Simulation summary

r2SCAN meta-GGA predicts that Li2CdSnBr6 (R3, #146) (+0.75% biaxial strain in the (10-10) plane) (remark: without LO-TO splitting) has a highest zone-center phonon frequency of 225 cm⁻¹.
PET-MAD-S 1.6 (machine-learned potential) predicts that LuCu4In (F-43m, #216) (+3.6% biaxial strain in the (001) plane, other dimensions held) (remark: without LO-TO splitting) has a highest zone-center phonon frequency of 242 cm⁻¹.